Computed values

Crystal  Symmetry  Theory  Volume [Å³ per atom]
La4Pd3Te8  P-4m2, no. 115  r²SCAN+rVV10  27.1